DFT results

Compound & System & Functional & Remark & Lower limit of log_10[R$_{uptake}$(W(110))/R$_{uptake}$(Si$_{3}$N$_{4}$)] at 250 °C & Upper limit of log10 of the uptake rate on W(110) over that on Si$_{3}$N$_{4}$ at 250 °C \\
\hline
bare W(110) versus amorphous Si$_{3}$N$_{4}$ with 4.3 NH$_{2}$ and 4.3 NH per nm² & initial uptake of HfCl4 after the inhibitor dichlorodimethylsilane (100 Pa; a layer with a one-molecule gap in each cell wherever it stays), p$_{precursor}$ = 10 Pa & transition-state theory on r2SCAN+rVV10 (no better than guessing on published processes) & this method missed its lab check on sticking probabilities; first steps on ideal surfaces, not a film's selectivity; one patch of a glass that a learned potential made; the limits are for a further step that takes 1 s or no time; the slab has a lower form; this approach missed its lab check on selectivity; uptake on Si3N4 is rough; uptake on W(110) may be too high & 0.0 & 1.2 \\